Simulation summary

r²SCAN-D4//ωB97X-D3(BJ) predicts that OH⁻ formation from TaCl(OH) by gas-phase DEA with loss of neutral TaCl (remark: not checked against measurements; includes a large, rough spin-orbit shift; a ground state's spin is unsure) has a thermochemical threshold Eth(0 K) of 4.26 eV. r²SCAN+rVV10//rev-vdW-DF2 predicts that MoO2Br2* → MoOBr2* + O* on Mo(110) already carrying 10.7 × 10¹⁴ NH/cm² (surface cell area 1.12 nm²) (remark: the same calculation in rev-vdW-DF2 missed its lab check on clean surfaces' barriers; the layer rearranges into a higher form than its reference, and a lower one may exist; no saddle, and the path may rise further) has an activation energy along the proposed path, from the adsorbed reactant of 0.38 eV and a top of the proposed energy profile, with the gas-phase reactant as the zero of energy of -2.89 eV. rev-vdW-DF2//r²SCAN+rVV10 gives the reaction HF(g) → HF(surface, split or whole) on initially pristine wurtzite ZnO(10-10) with HF adsorbed at 6.0 nm⁻² (1.34 nm² surface cell) (remark: not checked against measurements; a rebuilt layer, which a real surface needn't reach) an avg. reaction energy, zero to current coverage of -1.40 eV and a mean ΔE_rxn from 4.5 nm⁻² up to this coverage of -1.17 eV. HSE06-D3(BJ)//r²SCAN+rVV10 with a CCSD(T) cluster correction predicts that the etch step (*O)2Si(OH)2 + H2O(g) + NH3(g) → (*O)Si(OH)3 + *OH + NH3(g) (H2O breaking the Si-O back bond, with NH3 as the proton's relay) on α-quartz SiO2(0001) with 9.7 geminal silanols per nm² (1.44 nm² cell) (remark: not checked against measurements) has a coadsorption energy E_coads of both reactant molecules (negative = bound) of -1.04 eV, an E_rxn (non-interacting products minus non-interacting reactants) of 0.64 eV and an energy of reaction from infinitely separated reactants to surface-bound products prior to desorption of 0.28 eV. harmonic transition-state theory on optB88-vdW//rev-vdW-DF2 predicts that the reaction TiCpCl3* → TiCl3* + (Cp)* on Si-terminated C54-TiSi2(111) precovered with 8.8 Cl per nm² (1.36 nm² cell) (remark: the same calculation in rev-vdW-DF2 missed its lab check on clean surfaces' barriers; the surface itself rearranges; counts from the reactant's rearranged layer; the top may be too high, as its layer is in a higher form than the reactant's; the search may have missed a lower arrangement of the layer; may include a further rebuilding of the surface; a lower path may have been missed; only an estimate, as no saddle converged; may be too fast, as any rise to the separated fragments isn't counted) has a log10 of the unblocked reaction probability per gas-surface encounter at 300 °C (no blocking by the layer) of -30.6. r2SCAN meta-GGA predicts that an In atom (bonded to 6 O; 3.98 Å from the defect) at an O vacancy (charge +2; the missing O was bonded to 4 In; nearest metals In at 2.1 Å, In at 2.2 Å, In at 2.4 Å, In at 2.8 Å and In at 3.6 Å) in amorphous oxide of In and Zn in the atomic ratio 5:1 (remark: not checked against measurements; a learned potential made the glass; without the cell's charged background, about 0.2 eV higher per unit of positive charge; with the core hole its sign may differ) has an initial-state chemical shift of the In 1s binding energy from its mean in the defect-free film of -0.19 eV and a change in the atom's initial-state In 1s binding energy on introducing the defect of -0.13 eV. optB88-vdW//r²SCAN+rVV10 gives the reaction Ru(tmm)(CO)3 → Ru(tmm)(CO)2* + CO* (Ru(tmm)(CO)3 = tricarbonyl(trimethylenemethane)ruthenium) at a full inhibitor layer of bis(dimethylamino)dimethylsilane (bound by SiMe2(NMe2)2 → SiC6H17N2* + ½ H2; 1.9 per nm²), less one molecule per cell, on bare Ru(0001) (1.57 nm² cell) (remark: not checked against measurements) an E(adsorbed products) − E(separated reactants) of -2.75 eV. GGA-PBEsol predicts that rock salt ZnO with Mg on 66.7% of the cation sites (stress-free, one quasi-random Mg32Zn16O48 cell) (remark: the same calculation in r2SCAN+rVV10 missed its lab check) has a relative energy with respect to the wurtzite phase of -80.0 meV per formula unit. LAK on r²SCAN geometries predicts that an O atom (bonded to 2 In, 1 Ga and 1 Zn; 2.71 Å from the defect) at an O vacancy (charge +2; the missing O was bonded to 2 In and 1 Ga; nearest metals In at 2.2 Å, In at 2.5 Å, Ga at 3.0 Å, Ga at 3.1 Å and In at 3.3 Å) in amorphous In-Ga-Zn oxide (In:Ga:Zn = 3:1:2) (remark: such values missed their lab check; a learned potential made the glass; includes a lasting rearrangement of the glass) has an electric quadrupole coupling constant C_Q of the O-17 nucleus of 2.82 MHz. detailed balance with unit sticking on rev-vdW-DF2 gives SiCl4/Cu(111) (remark: this method missed its lab check on binding energies) a log10(kd/s⁻¹) for desorption at 200 °C of 12.2, a log10(kd/s⁻¹) for desorption at 300 °C of 12.7 and a log10(kd/s⁻¹) for desorption at 400 °C of 13.0. PBEsol at r²SCAN's lattice predicts that F_i in hexagonal gallium nitride (charge state -1, C_3v symmetry) (remark: further local modes may be missing) has an average F–Ga bond length over 3 bonds to the defect F of 1.990 Å. PBEsol on HSE06 geometries predicts that the H_i-H_i complex in monoclinic hafnium oxide (space group P2_1/c, No. 14) (charge -1, spin 1/2, about Ci symmetry, nucleus: H with 1 H at 0.84 Å and 2 Hf at 2.05 to 2.48 Å, part of the defect and with the most spin, mean of 2 alike) (remark: this charge is never the stable one) has an isotropic component of the ¹H hyperfine tensor of 124 MHz, an axial component b of the ¹H hyperfine tensor (with A∥ = a + 2b) of 11.8 MHz and a Voronoi spin population of the atom of 0.182 electrons. r²SCAN on r²SCAN+rVV10 geometries gives one Kr atom in AlN with an amorphous structure (in one cell's bottleneck window, ringed by 5 aluminum and 5 nitrogen atoms, centered 1.48 Å from the nearest atom of the unperturbed matrix, closest approach 2.50 Å between krypton and aluminum) (remark: not checked against measurements; a learned potential made the glass; bonds of the glass change; a lower path may be missing) an energy barrier for permeation from the gas phase to the highest saddle point on the most favourable path through the glass of 8.92 eV and an overall diffusion barrier along the optimal minimum-energy path (MEP) through the glass, referenced to the lowest-energy site of 6.05 eV. r²SCAN ΔSCF gives an O atom (of a hydroxyl; neighbours In at 2.18 Å (which has 5 O), In at 2.19 Å (5 O), In at 2.29 Å (7 O); H at 1.001 Å; 1.0 Å from the defect) at interstitial H (charge +1; as a hydroxyl; nearest metals In at 2.5 Å, In at 2.5 Å, In at 2.7 Å, In at 2.8 Å and In at 2.9 Å) in amorphous In2O3 (remark: a learned potential made the glass; without the cell's charged background, about 0.2 eV higher per unit of positive charge) a XPS chemical shift ΔEb of the O 1s level relative to its mean in the defect-free film of 1.43 eV. r²SCAN-D4/SMD//B3LYP-D4 gives Ge-O bond breaking by H3PO4(aq) in GeO2 modeled as a GeCl3-OGeH3 cluster (associative attack at 1 molar etchant, with 3 more water molecules included explicitly) (remark: this method missed its lab check) a Gibbs free energy of the reactant complex relative to the separated reactants at 25 °C of 30.6 kJ mol⁻¹, an activation free energy from the separated reactants to the first transition state (Ge–O bond formation) at 25 °C of 38.8 kJ mol⁻¹, a Gibbs energy change from the separated reactants to the first intermediate (adduct) at 25 °C of 19.9 kJ mol⁻¹, a ΔG(separated reactants → TS2) at 25 °C with 2 H transfers in TS2 of 34.3 kJ mol⁻¹, a G(INT2, adduct) − G(separated reactants) at 25 °C of 41.7 kJ mol⁻¹ and a G_rel of the 3rd TS (Ge-O bond-breaking step, T = 25 °C, zero at isolated reactants) of 54.6 kJ mol⁻¹. r2SCAN meta-GGA gives a Ge2O≡Si• center near the interface of HfO2/SiO2 with Si0.75Ge0.25(001) coherently strained to Si (0.4 Å into the Si0.75Ge0.25 from interface 4, the lower (001) face of Si0.75Ge0.25 against SiO2, total charge 0, reaction: among the atoms of Si-H + HCl, a step that breaks Si-H, O-H and Hf-Cl and forms Si-Cl and H-H) (remark: one path at one site in one model; a more direct path may be much lower; not checked against measurements) a transition-state energy relative to the isolated neutral passivated site and gas-phase HCl of 0.45 eV. transition-state theory on rev-vdW-DF2//r²SCAN+rVV10 gives the reaction [C4H9S]* + TiCl4 → Cl* + [C4H9S]TiCl3 at a full inhibitor layer of butanethiol (bound by BuSH → C4H9S* + ½ H2; 5.6 per nm²), less one molecule per cell, on clean TiN(100) (1.78 nm² surface unit cell, gas-phase pressure of 10 Pa) (remark: not checked against measurements; from a constrained structure, not a true saddle; its electronic state is in doubt; the reference layer relaxed to a lower form; with estimated vibrations) an Arrhenius parameter Ea for the rate constant from the adsorbed state at 250 °C of 1.26 eV and a base-10 logarithm of the unimolecular rate constant from the adsorbed state in s⁻¹ at 250 °C of -1.1. PBEsol (partly with r²SCAN force constants) + T-matrix and Boltzmann transport gives interstitial Fe in beta-Ga2O3 (space group C2/m) (charge +1, 3 unpaired electrons, no free-carrier scattering, 1e20 defects/cm³, axes b < c < a) (remark: the same calculation in r2SCAN missed its lab check on dopants that give free carriers; the defect's scattering is probably a little low; leaves out scattering by the defect's spin or reorientation; rough, as an atom is too loosely held to be harmonic) a κL along a at room temperature of 9.70 W/(m·K), a lattice thermal conductivity along the b axis at room temperature of 16.0 W/(m·K) and a κph (⊥ ab, T = 300 K) of 12.7 W/(m·K). HSE06 on r²SCAN geometries predicts that InGaZnO4 (R3m) with Hf on 25% of the In sites (3.1×10²¹ cm⁻³) (crystal with Ga and Zn in separate layers, periodic array of neutral dopants, at the undoped r2SCAN lattice, no spin-orbit coupling) (remark: not checked against measurements) has an rms electron–impurity matrix element times supercell volume at momentum transfer 1.12 Å⁻¹, 2.69 eV from the band edge of 19 eV Å³. r2SCAN meta-GGA predicts that the 12 non-hydroxyl O atoms (those within 4 Å of the defect) at interstitial H (charge +1; as a hydroxyl; nearest metals In at 2.4 Å, In at 2.6 Å, In at 2.7 Å, Zn at 2.7 Å and In at 3.1 Å) in amorphous In-Ga-Zn-O (In:Ga:Zn = 4:1:1) (remark: not checked against measurements; a learned potential made the glass; without the cell's charged background, about 0.2 eV higher per unit of positive charge) has an average initial-state O 1s core-level binding energy shift relative to the same atoms in the defect-free structure of 0.15 eV. transition-state theory on r²SCAN+rVV10 gives one He atom in P-doped silica glass (PSG, atomic P/Si = 1/8, Si32P4O74 supercell) (at the migration bottleneck of one glass model, inside a ring with 6 Si and 6 O members, centred 2.11 Å from the nearest atom before gas insertion, tightest contact 2.29 Å from guest He to host O) (remark: not checked against measurements; the glass is a bond-switching model; uncertain by an order of magnitude or more; a real film may be far more permeable) a common logarithm of that cell's permeation coefficient in mol/(m s Pa) for a dilute gas at 25 °C of -18.2, a common logarithm of that cell's permeation coefficient in mol/(m s Pa) for a dilute gas at 200 °C of -16.4, a common logarithm of that cell's permeation coefficient in mol/(m s Pa) for a dilute gas at 400 °C of -15.4 and a common logarithm of that cell's permeation coefficient in mol/(m s Pa) for a dilute gas at 900 °C of -14.4. transition-state theory on r²SCAN+rVV10 gives the reaction [C4H7O]* + Hf(MeCp)2Me(OMe) → Me* + [C4H7O]Hf(MeCp)2(OMe)* (Hf(MeCp)2Me(OMe) = methoxo(methyl)bis(methylcyclopentadienyl)hafnium) at a full inhibitor layer of butanal (bound by butanal → C4H7O* + ½ H2; 4.0 per nm²), less one molecule per cell, on bare (110) face of tungsten (1.48 nm² surface unit cell, gas-phase pressure of 10 Pa) (remark: not checked against measurements; from a constrained structure, not a true saddle; the product can fall back, so it assumes a further step that takes 1 s; with estimated vibrations) a log10 of the net rate per site in s⁻¹ at 150 °C, ignoring competing reactions of -4.0, a log10 of the net rate per site in s⁻¹ at 250 °C, ignoring competing reactions of -5.1 and a log10 of the net rate per site in s⁻¹ at 350 °C, ignoring competing reactions of -7.0. r2SCAN meta-GGA gives a Si dangling bond (backed by two Si and one Ge, a centre of the Pb family) near the interface of SiO2 on Si0.75Ge0.25(001) strained to Si (0.9 Å into the Si0.75Ge0.25 from interface 1, total charge 0, reaction: Si-H → bare Si + H on a nearby anion) (remark: one path at one site in one model; the same calculation in HSE06 missed its lab check) an Ea (forward) of 2.01 eV, a reverse barrier of 0.03 eV and a reaction energy, ΔE of 1.98 eV. HSE06 on r²SCAN geometries gives an O atom (bonded to 3 In; 2.83 Å from the defect) at an O vacancy (charge 0; the missing O was bonded to 2 In and 1 Ga; nearest metals Ga at 1.7 Å, In at 1.9 Å, In at 2.7 Å, In at 3.5 Å and In at 3.6 Å) in glassy InGaZnO4 (remark: such values missed their lab check; a learned potential made the glass) an electric quadrupole coupling constant C_Q of the O-17 nucleus of 5.55 MHz. r²SCAN+rVV10 predicts that wurtzite Al0.75Sc0.25N with La on 4.17% of the cation sites (stress-free, one quasi-random Al34Sc12La2N48 cell) has an average effective coordination number of Al of 4.0, a mean interatomic distance from Al to its bonded neighbors of 1.907 Å, an average effective coordination number of Sc of 4.0, a mean interatomic distance from Sc to its bonded neighbors of 2.085 Å, an average effective coordination number of La of 4.0 and a mean interatomic distance from La to its bonded neighbors of 2.317 Å. ωB97X-D3(BJ) gives gaseous HfCp(NH2)3⁻ (doublet, anion of: triamido(cyclopentadienyl)hafnium) (remark: the ion is at best metastable) a Hf partial atomic charge (Hirshfeld) of 0.38 e, a Hirshfeld charge on the Cp ligand of -0.42 e, a minimum q_Hirshfeld among the NH₂ ligands of -0.34 e, a highest Hirshfeld charge on an NH2 ligand of -0.31 e, a Hirshfeld spin on Hf of 0.70 and a Hirshfeld spin density on the cyclopentadienyl ligand of 0.18. scalar-relativistic r²SCAN gives the Be + Kr system (two neutral atoms in free space) (lowest state found, positive when the dipole vector (− to +) points toward Kr) a μ at 1.4 Å separation of 6.39 D, a μ at 1.5 Å separation of 6.40 D, a μ at 1.6 Å separation of 6.32 D, a μ at 1.8 Å separation of 5.84 D, a μ at 2 Å separation of 4.99 D and a μ at 2.2 Å separation of 3.98 D. r2SCAN meta-GGA predicts that an O atom (bonded to 4 Zn at 1.91 to 2.08 Å) in amorphous oxide of In and Zn in the atomic ratio 1:3 (undefected host, quenched structure no. 3) (remark: such values missed their lab check; a learned potential made the glass) has an electric quadrupole coupling constant C_Q of the O-17 nucleus of -1.84 MHz and an EFG tensor asymmetry of 0.39. scalar-relativistic Hartree-Fock predicts that the F + Tc system (two neutral atoms in free space) (lowest electronic state found, head-on collision, vs. center-of-mass energy) (remark: not checked against measurements) has a minimum approach distance at an energy of 1000 eV of 0.4588 Å and a minimum approach distance at an energy of 3000 eV of 0.2997 Å. B2GP-PLYP-D3(BJ)//ωB97X-D3(BJ) gives the gas-phase ion-pair formation e⁻ + GeCl2(OH)2 → GeCl(OH)2⁺ + Cl⁻ + e⁻ (remark: not checked against measurements) a thermochemical threshold Eth(0 K) of 8.39 eV. RPBE//rev-vdW-DF2 predicts that the reaction RhO(Cp)* → RhO* + (Cp)* on Rh(111) (remark: DFT didn't follow the whole path) has an activation energy from the adsorbed reactant of 1.14 eV. HSE06 hybrid DFT predicts that B_Ge in hexagonal germanium dioxide (remark: not checked against measurements) has a lowest stable charge state of -1 e.